First-principles data

ordered W₀.₅Mo₀.₅O₂ (#65) by HSE06 => magnitude of the largest Mo magnetic moment within atomic spheres 1.72 μ_B, magnitude of the largest W magnetic moment within atomic spheres 0.53 μ_B